Computed values

formula & case & functional & remark & ΔETS relative to the clean surface (gas-phase reference for both) [eV] \\
\hline
reaction Ru(Me-amd)2(CO)2* → Ru(Me-amd)2(CO)* + CO* on Ru(0001) precovered with 1.3 Me-amd per nm² & 1.59 nm² cell, Me-amd: N,N'-dimethylacetamidinate & r2SCAN+rVV10//rev-vdW-DF2 & the same calculation in rev-vdW-DF2 missed its lab check on clean surfaces' barriers; the search may have missed a lower arrangement of the layer; the clean surface was searched harder than the layer & 0.47 \\
the reaction MoOCl4* + B* → MoOCl3* + BCl* on Mo(321) precovered with 16.2 B per nm² & 1.11 nm² cell & optB88-vdW//rev-vdW-DF2 & the same calculation in rev-vdW-DF2 missed its lab check on clean surfaces' barriers; the surface itself rearranges; the search may have missed a lower arrangement of the layer; the clean surface's value is doubtful & 2.86 \\
surface step Si2H6* + Cl* → SiH3SiH2* + HCl* on the Co/Si-terminated CoSi(100) surface at a preadsorbed Cl coverage of 8.5 nm⁻² & 1.17 nm² cell & r2SCAN+rVV10//rev-vdW-DF2 & the same calculation in rev-vdW-DF2 missed its lab check on clean surfaces' barriers; the surface itself rearranges; the layer rearranges into a higher form than its reference, and a lower one may exist; the slab's lower magnetic state isn't used; it binds differently on the clean surface & 4.58 \\
reaction Rh(Me-amd)(CO)2* → Rh(CO)2* + Me-amd* on Rh(111) precovered with 23.5 B per nm² & 1.57 nm² cell, Me-amd: N,N'-dimethylacetamidinate & RPBE//rev-vdW-DF2 & the layer has a lower arrangement that the search missed; the surface itself rearranges; the search may have missed a lower arrangement of the layer; DFT didn't follow the whole path; it binds differently on the clean surface; the top lies below the separated reactants or products & 0.60 \\
the reaction IrF6* → IrF5* + F* on Ir(211) precovered with 7.3 O per nm² & 1.09 nm² cell & rev-vdW-DF2 & this method missed its lab check on clean surfaces' barriers; the layer rearranges into a higher form than its reference, and a lower one may exist; it binds differently on the clean surface & 2.25 \\
AlI3* → AlI2* + I* on Br-precovered Al/Sc-terminated Al3Sc(111) (7.7 Br/nm²) & 1.16 nm² cell & RPBE//rev-vdW-DF2 & it binds differently on the clean surface & 2.94 \\
the reaction SiH4* → SiH3* + H* on Si-terminated tetragonal WSi2(112) precovered with 4.0 N(CH3)2 per nm² & 1.24 nm² cell & rev-vdW-DF2 & this method missed its lab check on clean surfaces' barriers; it binds differently on the clean surface & 0.28 \\
step SiHCl3* → SiHCl2* + Cl* on Cl-precovered NiSi(111) (Ni/Si termination, 6.9 Cl nm⁻²) & 1.16 nm² cell & optB88-vdW//rev-vdW-DF2 & the same calculation in rev-vdW-DF2 missed its lab check on clean surfaces' barriers; the layer rearranges into a higher form than its reference, and a lower one may exist; the clean surface was searched harder than the layer; it binds differently on the clean surface & 1.28 \\
dissociation of RuH2(PF3)4* into RuH2(PF3)3* and PF3* on the Al-terminated RuAl(100) slab precovered by C2H5 at 4.3 per nm² & 1.61 nm² cell & optB88-vdW//rev-vdW-DF2 & the same calculation in rev-vdW-DF2 missed its lab check on clean surfaces' barriers; the barrier may be too high, as the path starts above the reactants' lowest state; the clean surface's value is doubtful & 1.68 \\
cleavage of Si3H8* into SiH3SiH2SiH2* + H* on a δ-Ni2Si(100) slab (cell axes b < a < c) terminated by Ni and pre-covered by 13.4 Si per nm² & 1.05 nm² cell & r2SCAN+rVV10//rev-vdW-DF2 & the same calculation in rev-vdW-DF2 missed its lab check on clean surfaces' barriers; the surface itself rearranges; it binds differently on the clean surface & 3.67 \\
SiH2Cl2(a) → SiHCl2(a) + H(a) on Si-terminated NiSi2(111) predosed to a coverage of 8.7 Cl atoms/nm² & 1.15 nm² cell & RPBE//rev-vdW-DF2 & the surface itself rearranges; it binds differently on the clean surface & 2.23 \\
SiH2I2(a) → SiHI2(a) + H(a) on Si-terminated Mo3Si(110) predosed to a coverage of 8.9 Cl atoms/nm² & 1.35 nm² cell & r2SCAN+rVV10//rev-vdW-DF2 & the same calculation in rev-vdW-DF2 missed its lab check on clean surfaces' barriers; the barrier may be too high, as the path starts above the reactants' lowest state; the surface itself rearranges; the layer rearranges into a higher form than its reference, and a lower one may exist; it binds differently on the clean surface & 4.09 \\